Crystal; Symmetry; System; Theory; Strain energy Es [meV/atom]; σ_uniaxial (tensile > 0) [GPa]
monoclinic ordered Ge0.9375Si0.0625; Pm; ε = -4.5% along [010], all other strain components zero; Tersoff (force field); 23.18; -7.464